crystal & space group & case & method & remark & surface energy γ [J m⁻²] \\
\hline
gamma-Ca2SiO4 & Pnma & (010) surface & r²SCAN & - & 1.20 \\
Cu3Be8Zn & R3m, rhombohedral & (11-26) face & r²SCAN & - & 2.25 \\
ScCo2RuB2 & Cmmm, orthorhombic & (131) face & r²SCAN & - & 2.35 \\
copper(II) metavanadate (CuV2O6) & I-42d, tetragonal & (110) face & r²SCAN & - & 0.42 \\
RuSO4 & Cmcm & (201) surface & r²SCAN & may be polar & 0.53 \\
NaNi2AlO6 & C2/m, monoclinic & (001) face, without spin polarization & r2SCAN+U+rVV10 & - & 0.58 \\
Ti5Si3 & P63/mcm & (10-10) surface & r²SCAN & - & 2.44 \\
Sr2CoTaO6 & P6_3/mmc, hexagonal & (10-12) face, without spin polarization & r²SCAN & - & 1.87 \\
AgCu3O4 & P-6m2, hexagonal & (21-30) face & r²SCAN & may be polar & 0.93 \\
Na3Sc7Zr3S15 & Cm, monoclinic & (001) face & r²SCAN & - & 0.34 \\
lutetium oxysulphide (Lu2O2S) & P6_3/mmc, hexagonal & (21-30) face & r²SCAN & - & 1.28 \\
Zr3FeN & Cmcm, orthorhombic & (131) face & r²SCAN & - & 1.96 \\
TaFeCo & Imma & (001) surface & r²SCAN & - & 2.91 \\
ditantalum carbide (Ta2C) & P6_3mc, hexagonal & (10-13) face & r²SCAN & - & 3.29 \\
GeSiH2Cl2 & Pmmn, orthorhombic & (301) face & r²SCAN & perhaps lowered by a distortion & 0.01 \\
Zr6Ga2C & P2_1/c, monoclinic & (10-2) face & r²SCAN & - & 1.71 \\